Relaxed structures from a DFT study of Hf (P63/mmc); in shear on (0001) along [1-100]

They can include metastable forms, forms that only their symmetry keeps from distorting, and reference structures, such as a clean host or a free molecule. Many lattices were held, and may come from another functional.

The crystal (Hf), relaxed in r2SCAN with its shear strain held at 1.4% and its other strains free:
{"group": "C2/m", "cell": {"a": 5.532, "b": 3.194, "c": 5.037, "beta": 90.8}, "sites": [["Hf", "4i", "1/6", 0.5, 0.25]]}

The crystal (Hf), relaxed in r2SCAN with its shear strain held at 3.5% and its other strains free:
{"group": "C2/m", "cell": {"a": 5.53, "b": 3.193, "c": 5.043, "beta": 92.0}, "sites": [["Hf", "4i", 0.1669, 0.5, 0.25]]}

The crystal (Hf), relaxed in r2SCAN with its shear strain held at 7% and its other strains free:
{"group": "C2/m", "cell": {"a": 5.523, "b": 3.191, "c": 5.061, "beta": 93.99}, "sites": [["Hf", "4i", 0.1677, 0.5, 0.75]]}

The crystal (Hf), relaxed in r2SCAN with its shear strain held at 10.5% and its other strains free:
{"group": "C2/m", "cell": {"a": 5.514, "b": 3.185, "c": 5.089, "beta": 95.96}, "sites": [["Hf", "4i", 0.1692, 0.5, 0.75]]}

The crystal (Hf), relaxed in r2SCAN with its shear strain held at 14% and its other strains free:
{"group": "C2/m", "cell": {"a": 5.499, "b": 3.179, "c": 5.129, "beta": 97.9}, "sites": [["Hf", "4i", 0.1739, 0.5, 0.7484]]}

The crystal (Hf), relaxed in r2SCAN with its shear strain held at 17.5% and its other strains free:
{"group": "C2/m", "cell": {"a": 5.482, "b": 3.178, "c": 5.176, "beta": 99.81}, "sites": [["Hf", "4i", 0.1828, 0.5, 0.7456]]}

The crystal (Hf), relaxed in r2SCAN with its shear strain held at 21% and its other strains free:
{"group": "C2/m", "cell": {"a": 5.396, "b": 3.221, "c": 5.262, "beta": 101.6}, "sites": [["Hf", "4i", 0.2201, 0.5, 0.7399]]}

The crystal (Hf), relaxed in r2SCAN with its shear strain held at 12.25% and its other strains free:
{"group": "C2/m", "cell": {"a": 5.507, "b": 3.182, "c": 5.108, "beta": 96.94}, "sites": [["Hf", "4i", 0.1712, 0.5, 0.7492]]}

The crystal (Hf), relaxed in r2SCAN with its shear strain held at 15.4% and its other strains free:
{"group": "C2/m", "cell": {"a": 5.493, "b": 3.177, "c": 5.146, "beta": 98.67}, "sites": [["Hf", "4i", 0.1767, 0.5, 0.7473]]}

The crystal (Hf), relaxed in PBEsol with its shear strain held at 1.4% and its other strains free:
{"group": "C2/m", "cell": {"a": 5.471, "b": 3.159, "c": 4.995, "beta": 90.8}, "sites": [["Hf", "4i", "1/6", 0.5, 0.25]]}

The crystal (Hf), relaxed in PBEsol with its shear strain held at 3.5% and its other strains free:
{"group": "C2/m", "cell": {"a": 5.47, "b": 3.157, "c": 5.001, "beta": 92.0}, "sites": [["Hf", "4i", 0.1668, 0.5, 0.25]]}

The crystal (Hf), relaxed in PBEsol with its shear strain held at 7% and its other strains free:
{"group": "C2/m", "cell": {"a": 5.465, "b": 3.151, "c": 5.02, "beta": 93.99}, "sites": [["Hf", "4i", 0.1675, 0.5, 0.25]]}

The crystal (Hf), relaxed in PBEsol with its shear strain held at 10.5% and its other strains free:
{"group": "C2/m", "cell": {"a": 5.456, "b": 3.143, "c": 5.05, "beta": 95.96}, "sites": [["Hf", "4i", 0.1698, 0.5, 0.2496]]}

The crystal (Hf), relaxed in PBEsol with its shear strain held at 14% and its other strains free:
{"group": "C2/m", "cell": {"a": 5.444, "b": 3.134, "c": 5.091, "beta": 97.89}, "sites": [["Hf", "4i", 0.1745, 0.5, 0.2484]]}

The crystal (Hf), relaxed in PBEsol with its shear strain held at 17.5% and its other strains free:
{"group": "C2/m", "cell": {"a": 5.432, "b": 3.128, "c": 5.138, "beta": 99.8}, "sites": [["Hf", "4i", 0.1822, 0.5, 0.2469]]}

The crystal (Hf), relaxed in PBEsol with its shear strain held at 21% and its other strains free:
{"group": "C2/m", "cell": {"a": 5.358, "b": 3.165, "c": 5.203, "beta": 101.63}, "sites": [["Hf", "4i", 0.2178, 0.5, 0.7417]]}

The crystal (Hf), relaxed in PBEsol with its shear strain held at 12.25% and its other strains free:
{"group": "C2/m", "cell": {"a": 5.45, "b": 3.139, "c": 5.069, "beta": 96.93}, "sites": [["Hf", "4i", 0.1718, 0.5, 0.2491]]}

The crystal (Hf), relaxed in PBEsol with its shear strain held at 15.77% and its other strains free:
{"group": "C2/m", "cell": {"a": 5.436, "b": 3.131, "c": 5.114, "beta": 98.86}, "sites": [["Hf", "4i", 0.1781, 0.5, 0.2477]]}

The crystal (Hf), relaxed in RPBE with its shear strain held at 1.4% and its other strains free:
{"group": "C2/m", "cell": {"a": 5.596, "b": 3.231, "c": 5.106, "beta": 90.8}, "sites": [["Hf", "4i", "1/6", 0.5, 0.75]]}

The crystal (Hf), relaxed in RPBE with its shear strain held at 3.5% and its other strains free:
{"group": "C2/m", "cell": {"a": 5.594, "b": 3.23, "c": 5.112, "beta": 92.0}, "sites": [["Hf", "4i", 0.1669, 0.5, 0.25]]}

The crystal (Hf), relaxed in RPBE with its shear strain held at 7% and its other strains free:
{"group": "C2/m", "cell": {"a": 5.588, "b": 3.226, "c": 5.133, "beta": 93.99}, "sites": [["Hf", "4i", 0.1677, 0.5, 0.75]]}

The crystal (Hf), relaxed in RPBE with its shear strain held at 10.5% and its other strains free:
{"group": "C2/m", "cell": {"a": 5.577, "b": 3.22, "c": 5.167, "beta": 95.96}, "sites": [["Hf", "4i", 0.17, 0.5, 0.2495]]}

The crystal (Hf), relaxed in RPBE with its shear strain held at 14% and its other strains free:
{"group": "C2/m", "cell": {"a": 5.564, "b": 3.212, "c": 5.21, "beta": 97.89}, "sites": [["Hf", "4i", 0.1754, 0.5, 0.2472]]}

The crystal (Hf), relaxed in RPBE with its shear strain held at 17.5% and its other strains free:
{"group": "C2/m", "cell": {"a": 5.548, "b": 3.211, "c": 5.263, "beta": 99.78}, "sites": [["Hf", "4i", 0.1862, 0.5, 0.7441]]}

The crystal (Hf), relaxed in RPBE with its shear strain held at 12.25% and its other strains free:
{"group": "C2/m", "cell": {"a": 5.57, "b": 3.216, "c": 5.187, "beta": 96.93}, "sites": [["Hf", "4i", 0.1724, 0.5, 0.7485]]}

The crystal (Hf), relaxed in RPBE with its shear strain held at 15.75% and its other strains free:
{"group": "C2/m", "cell": {"a": 5.555, "b": 3.211, "c": 5.236, "beta": 98.84}, "sites": [["Hf", "4i", 0.1798, 0.5, 0.746]]}

The crystal (Hf), relaxed in RPBE with its shear strain held at 14.77% and its other strains free:
{"group": "C2/m", "cell": {"a": 5.559, "b": 3.212, "c": 5.221, "beta": 98.31}, "sites": [["Hf", "4i", 0.1774, 0.5, 0.7467]]}
